AM05 gives TaPbSe2 in P-6m2 (remark: doubtful: it includes the strain energy of another functional's geometry) an E_form of -0.65 eV/atom.